{"formula": "B1 Cu1 Pt3 S5", "sg": "P222_1, #17", "xc": "r2SCAN meta-GGA", "G-modulus [GPa]": 44, "E [GPa]": 118}
{"formula": "ordered Hg0.5Cd0.5Se", "sg": "P-4m2, #115", "xc": "r2SCAN+rVV10", "G-modulus [GPa]": 13, "E [GPa]": 37}
{"formula": "ordered Mg2.75Hg0.25As2", "sg": "I4_1, #80", "xc": "r2SCAN+rVV10", "G-modulus [GPa]": 24, "E [GPa]": 63}
{"formula": "V2Mo3H", "sg": "I-4m2", "xc": "DFT (PBEsol)", "G-modulus [GPa]": 100, "E [GPa]": 264}